Computed values

According to DFT-r2SCAN, a (10-11) slab of PtPd2Te6 (R-3, no. 148) (film thickness 11.3 Å) has an avg. NN distance rNN of 2.631 angstrom, a distance between the top and bottom atomic planes of the slab of 10.01 angstrom and a minimum interatomic distance of 2.586 angstrom.
According to r2SCAN+rVV10, a sheet of FeGeOSe (Pca2_1, no. 29) (layer count 2) (remark: not the ground state; doubtful: the cells may differ in a second way, such as a distortion that only some of them made, so their differences needn't come from the stated change) has an avg. NN distance rNN of 2.099 angstrom, a height difference Δz between the highest and lowest atoms of 14.15 angstrom and an average layer spacing d_avg of 8.744 angstrom.